With rev-vdW-DF2//r2SCAN+rVV10, we obtain for the reaction OH* + AcOH → OAc* + H2O (surface group's replacement) on amorphous InGaZnO₄ with a surface OH density of 6.9 nm⁻² (1.16 nm² cell) (remark: not checked against measurements; one patch of a glass that a learned potential made) a barrier height ΔE‡ referenced to the adsorbed reactant state of 0.01 eV, a barrier height measured from the separated reactants of -1.16 eV, a reverse barrier from the adsorbed products of 0.01 eV and an overall barrier for reaction and desorption, taken as the largest uphill energy difference from any earlier to any later state of 0.66 eV. With rev-vdW-DF2//r2SCAN+rVV10, we obtain for the reaction Hf* + 4 F* + 4 Si(CH3)3(OCH3)(g) → Hf vacancy + Hf(OCH3)4(g) + 4 SiF(CH3)3(g) at a top Hf atom (originally bonded to 6 F; already out on the surface, 6.3 Å from its lattice site) on HfO₂(-111) (monoclinic, fluorinated surface, 18.3 F/nm²) (in a rebuilt form of the surface, 1.31 nm² cell) (remark: r2SCAN+rVV10 missed its lab check on which materials etch; the surface has many rebuilt forms, and lower ones may exist; the surface is metastable, as it has a lower form) a ΔE_rxn per atom removed (overall reaction) of 1.78 eV. With r2SCAN on HSE06 geometries, we obtain for Re_Ga in GaN (charge +3, spin 1/2, about Cs symmetry, nucleus: N with 1 Re at 1.86 Å and 3 Ga at 2.06 to 2.14 Å, 1.86 Å from the atom with the most spin) (remark: in a test radical the isotropic part was over 25% off the all-electron value) a ¹⁴N Fermi contact hyperfine constant of 0.60 MHz and a ¹⁴N anisotropic hyperfine constant b (A∥ = a + 2b) of 2.67 MHz. With transition-state theory on PBEsol with r2SCAN+rVV10's prefactor, we obtain for a single Ni adatom on Au(111) under 1.5% of biaxial compression (remark: not checked against measurements) a hop frequency per pathway in the easiest direction at 25 °C of 1.2e+10 s⁻¹, a hop frequency per pathway in the easiest direction at 100 °C of 3.7e+10 s⁻¹ and a hop frequency per pathway in the easiest direction at 250 °C of 1.3e+11 s⁻¹. With r2SCAN on HSE06 geometries, we obtain for Co_Ge in Ge (at the measured lattice, charge 0, spin 1/2, about C3v symmetry, nucleus: Ge with 4 Ge at 2.45 Å, 6.18 Å from the atom with the most spin, mean of 3 alike) (remark: may be spin-contaminated) a net unpaired spin inside the atomic Voronoi polyhedron of 0.000 electrons. Calculations on a C atom (bonded to H and 2 O, and to N of the surface) of intact adsorbed HCOOH on bare β-Si3N4(0001) (coverage 0.67 per nm²) with r2SCAN ΔSCF on r2SCAN+rVV10 geometries (remark: not checked against measurements; the surface is metastable, as it has a lower form; at best metastable, as a reacted form is lower) yield a C 1s XPS peak shift on the binding-energy scale (zero at C bonded to H and 2 O in gas-phase HCOOH) of -1.13 eV, a ΔEB^IS(C 1s) with respect to C bound to H and 2 O in gaseous HCOOH of 1.16 eV and a final-state relaxation contribution to the C 1s core-level binding-energy shift vs. gaseous HCOOH (C bonded to H and 2 O) of -2.29 eV. With hybrid DFT (HSE06), we obtain for B on Si's site with added H near the interface of Si4O5N2 on Si(001) (7.7 Å into the Si from interface 1) (remark: one site in one model) a net spin moment of the cell at charge 0 of 0.00 μ_B. With r2SCAN+rVV10, we obtain for Si_S in stibnite Sb₂S₃ (space group Pnma) (on the 4c site with 3 Sb neighbours at a mean 2.75 Å) a silicon Bader net charge at a total defect charge of +4 of 2.04 e, a silicon Bader net charge at a total defect charge of 0 of 0.43 e and a silicon Bader net charge at a total defect charge of -2 of -0.23 e. With RPBE//rev-vdW-DF2, we obtain for CH3 adsorbed on Ru/Si-terminated CsCl-type RuSi(110) precovered with 16.5 Ru per nm² (0.97 nm² cell) (remark: the same calculation in rev-vdW-DF2 missed its lab check on clean surfaces; the program warned about an electronic state) an adsorption energy E_ads (negative = bound) of -2.17 eV and a weakening of adsorption relative to the clean surface (positive if weaker) of -0.83 eV. With LAK with a full core hole on r2SCAN geometries, we obtain for an O atom (neighbours Ga at 1.86 Å (which has 4 O), Zn at 1.93 Å (4 O), In at 2.13 Å (3 O); 2.64 Å from the defect) at an O vacancy (charge 0; the missing O was bonded to 1 In and 2 Zn; nearest metals Zn at 1.6 Å, Zn at 1.7 Å, In at 1.8 Å, Zn at 2.8 Å and In at 3.0 Å) in non-crystalline In–Ga–Zn oxide with [In]:[Ga]:[Zn] = 1:1:4 (1 eV broadening, energy scale calibrated to ZnO's measured peak) (remark: such values missed their lab check; a learned potential made the glass) an onset energy of the oxygen K-edge NEXAFS spectrum at the 0.25 Mb level of 531.77 eV, an O K-edge XAS centroid (528–548 eV) of 538.30 eV, a photon energy of the 1st of 2 absorption maxima at the oxygen K edge of 535.3 eV and an E_peak (O K-edge XAS, 2nd of 2 peaks) of 543.3 eV. With DFT (r2SCAN), we obtain for interstitial F in Ta2C (space group P-3m1) (under 1 bar each of HF and H2, if no compound forms) (remark: not checked against measurements) a log10 of the equilibrium concentration of dissolved F in atoms per host atom at 100 °C of -29.7, a log10 of the equilibrium concentration of dissolved F in atoms per host atom at 400 °C of -18.9 and a log10 of the equilibrium concentration of dissolved F in atoms per host atom at 800 °C of -13.8. With r2SCAN on HSE06 geometries, we obtain for Rh_Hf in monoclinic HfO₂ (charge 0, spin 1/2, about C1 symmetry, nucleus: Hf with 7 O at 2.04 to 2.25 Å, 3.85 Å from the atom with the most spin) a net unpaired spin inside the atomic Voronoi polyhedron of 0.004 electrons. Calculations on Cl transfer to the surface (MoCl₄* → MoCl₃* + Cl*) on the Si-terminated (112) slab of tetragonal MoSi₂ with a preadsorbed I layer of 5.6 atoms nm⁻² (1.24 nm² cell) with harmonic transition-state theory on rev-vdW-DF2 (remark: this method missed its lab check on clean surfaces' barriers; the barrier may be too high, as the path starts above the reactants' lowest state; the saddle has no imaginary mode on a rigid slab; the surface itself rearranges; the layer rearranges into a higher form than its reference, and a lower one may exist; the search may have missed a lower arrangement of the layer; may be too fast, as any rise to the separated fragments isn't counted) yield a log10(sr) at 300 °C, with sr the reactive sticking coefficient without blocking by the layer of -7.5. With HSE06 on r2SCAN geometries, we obtain for a Zn atom (bonded to 4 O; 2.68 Å from the defect) at interstitial H (charge -1; as H on metal; nearest metals Zn at 1.7 Å, Zn at 1.7 Å, Zn at 2.5 Å, Zn at 2.7 Å and In at 3.0 Å) in non-crystalline In–Ga–Zn oxide with [In]:[Ga]:[Zn] = 2:1:3 (remark: such values missed their lab check; a learned potential made the glass; usually not the lowest form at this charge; includes a lasting rearrangement of the glass) a ⁶⁷Zn quadrupole coupling constant (C_Q) of 16.0 MHz. Calculations on an ordered alloy formed by replacing 1 out of every 16 Cu atoms with Y in Cu (space group Fm-3m) (neutral Cu15Y cell of symmetry Im-3m, in tension along [110], other stresses relaxed) with DFT (r2SCAN) yield a true tensile stress at 6.2% strain of 2.87 GPa, a true tensile stress at 6.9% strain of 2.80 GPa and a true tensile stress at 7.5% strain of 2.68 GPa. With r2SCAN with semicore states, we obtain for an In atom (bonded to 6 O at 2.09 to 2.28 Å) in amorphous In-Ga oxide (In:Ga = 2:1) (defect-free, quenched sample 3) (remark: such values missed their lab check, which had only other elements; a learned potential made the glass) a ¹¹⁵In quadrupolar coupling constant C_Q of 144 MHz. Calculations on zinc and tungsten co-doped Hf₀.₅Zr₀.₅O₂, antipolar orthorhombic phase (Pbca), at 3.12% and 3.12% of cation sites, respectively (stress-free, one quasi-random Hf15Zr15ZnWO64 cell) with HSE06 on r2SCAN+rVV10 geometries (remark: not checked against measurements) yield an energy relative to the polar orthorhombic Pca2_1 phase of -8.5 meV per formula unit. Calculations on the Mo-O hydrolysis step in acidic wet etching of MoO₃ (modeled by the MoO₂(OH)-OMoO₂OH cluster) with aqueous H₃O⁺ (4 further explicit waters, etchant at 1 mol/L, hydrolysis) with LC-ωPBE-D3(BJ)/SMD//B3LYP-D4 (remark: this method missed its lab check; the change with temperature is unreliable; the metal has fewer neighbors than in many solids, so may react far more easily than its film; the metal may hold too few waters; ωB97M-V's barriers on metals are below measured ones; forms with a further bridge, which can be much lower, were left out) yield a per-bond log10 TST rate (rate in s⁻¹) for 1 M etchant at T = 80 °C of 4.0 and a per-bond log10 TST rate (rate in s⁻¹) for 1 M etchant at T = 160 °C of 3.6. With harmonic transition-state theory on optB88-vdW//rev-vdW-DF2, we obtain for the reaction AlH3(N(CH3)3)* → AlH3* + N(CH3)3* on Al-terminated RuAl(100) precovered with 22.3 Ru per nm² (1.07 nm² cell) (remark: the same calculation in rev-vdW-DF2 missed its lab check on clean surfaces' barriers; the layer has a lower arrangement that the search missed; the program warned about an electronic state; the layer is metastable; may be too fast, as any rise to the separated fragments isn't counted) a log10 of the reactive sticking coefficient at 300 °C of 0.0. Calculations on Pt_Al in monoclinic YAl₃N₄ (space group Cm) (an ordered alloy, on the 2a site with 4 N neighbours at a mean 1.95 Å) with DD-RSH-CAM (remark: spin-orbit coupling matters here, and is left out; less sure for a partly filled d or f shell; a charge may not be stable) yield an ε(1-/2-) − Ev of 2.99 eV, an Ec − ε(1-/2-) of 1.27 eV, an ε(2-/3-) − Ev of 3.13 eV and an Ec − ε(2-/3-) of 1.13 eV. With DFT (r2SCAN), we obtain for diffusion of the interstitial C in bulk CoSi2 (remark: this method missed its lab check; the defect's lowest form includes an antisite, and might come apart; some host atoms leave their sites in the lowest form) a migration barrier Em of 1.52 eV. With RPBE on rescaled rev-vdW-DF2 geometries, we obtain for Zn in place of one Ti atom 5.1 Å below the Si/Ti-terminated TiSi(210) surface (axes b < c < a) (remark: the same calculation in rev-vdW-DF2 missed its lab check on pure metals) an E_sub (Zn replacing Ti, solid Zn and Ti as references) of 3.05 eV. With r2SCAN with a full core hole, we obtain for an O atom (neighbours Zn at 1.97 Å (which has 4 O), Zn at 2.01 Å (4 O), In at 2.11 Å (5 O), In at 2.22 Å (5 O)) in amorphous indium-zinc oxide (1:5 In:Zn) (defect-free, quenched sample 3, 1 eV broadening, energy scale calibrated to ZnO's measured peak) (remark: not checked against measurements; a learned potential made the glass) an O K-edge absorption cross section at the 1st of 3 peaks of 0.83 Mb, an O K-edge XAS peak cross-section (peak 2 of 3) of 0.85 Mb and an O K-edge XANES peak cross-section (peak 3 of 3) of 0.47 Mb. With r2SCAN+rVV10//rev-vdW-DF2, we obtain for the reaction Rh(EtCp)(cod)* → Rh(cyclo[C(CHCH3)CHCHCHCH])(cod)* + H* on Rh(211) (cod: 1,5-cyclooctadiene) (remark: the same calculation in rev-vdW-DF2 missed its lab check; the slab's lower magnetic state isn't used) a transition-state energy referenced to the vapor-phase reactant of -3.43 eV.